Computed values

formula & space group & system & method & remark & result \\
\hline
HgCdSeTe & I212121 & - & PBEsol & without LO-TO splitting & ω$_{max}$(Γ) 177 cm^-1 \\
Cd1 Cr1 F6 In1 & P312 & lattice parameters set to MoCdInF$_6$ values & PBEsol+DMFT & - & maximum PM-phase persistent d-shell moment 2.941 μB; instantaneous d-shell moment (maximum over sites) 3.022 μB \\
Co2 Cu1 Mg3 & Cmmm & - & PET-OMat-S (machine-learned potential) & - & formation energy from the elements 0.10 eV atom⁻¹ \\
Au2AgIn2Sn & P-4m2 & - & HSE06 & - & frequency of the lowest Γ-point optical mode (negative values denote imaginary frequencies) 39.77 cm^-1 \\
O1 S1 Sb2 Te1 & C2/m & - & r2SCAN+D3(BJ) & - & m$_e$* 0.25 m_e \\
Mn2Mo & I4/mmm & - & PBEsol & - & cell volume per atom 12.4 Å^3/atom \\
F6 Ni1 Sn1 & R-3 & at p = 2.5 GPa & MACE-MPA-0 (machine-learned potential) & - & frequency of the lowest Γ-point optical mode (negative values denote imaginary frequencies) 153.8 cm^-1 \\
AlSbO4 & Cmcm & - & PBEsol & doubtful: two programs disagree under PBEsol & formation energy from the elements -1.94 eV atom⁻¹ \\
C2 Si1 Ti1 & P6$_3$mc & - & LDA & - & m$_e$* 0.33 m_e \\
Ge1 Ni1 Pd1 & P4/nmm & +1.5% axial strain in the [110] direction & LDA & - & cell volume per atom 13.1 Å^3/atom \\
Ge3 Si1 Y4 & Cm & - & GAM & - & electronic DOS in a window of about ±0.4 eV centered on the Fermi energy 0.496 states/eV per atom; ΔE$_{mix}$ vs. Cmcm YSi and Cmcm YGe 19.03 meV atom⁻¹ \\
In3S & R-3m & - & LAK & - & electronic DOS in a window of about ±0.2 eV centered on the Fermi energy 0.304 states/eV per atom; Fermi velocity averaged over the Fermi surface 8.154 10⁵ m/s \\